Q: What does DFT-r2SCAN give for cubic ZrTi$_2$H$_4$ in Fd$\bar{3}$m?
A: The incompressibility is 138 GPa.

Q: What does DFT-r2SCAN give for RbZn4As3 in P4/mmm?
A: The mass density is 5.29 g/cm^3, the energy above the convex hull of competing phases is -23 meV per atom and the cohesive energy per atom is 2.30 eV per atom.

Q: What does DFT-r2SCAN give for orthorhombic Y$_2$Ir$_2$Ge in Immm?
A: The shear modulus of elasticity is 43 GPa and the elastic modulus (E) is 117 GPa.

Q: What does DFT-r2SCAN give for Mg3MnTe4 in Pmn21?
A: The volume is 33.3 Å3/atom.

Q: What does DFT-r2SCAN give for a monoclinic Li$_2$Nd$_3$In$_4$(40$\bar{1}$) slab in C2/m?
A: The vacuum work function is 3.45 eV.

Task: estimate the DFT-r2SCAN result for orthorhombic LaMg$_2$Pd in Cmcm.
Answer: shear modulus of elasticity 25 GPa and elastic modulus (E) 65 GPa

Q: What does DFT-r2SCAN give for CaCu5-type YNi$_5$?
A: The incompressibility is 164 GPa.

Q: What does a test of r²SCAN+U's magnetic order (no splitting calculated) give for ordered inverse spinel Mn$_2$TiO$_4$ (remark: not an altermagnet)?
A: The average altermagnetic splitting ⟨ΔE⟩ from HSE06 is 0.000 eV.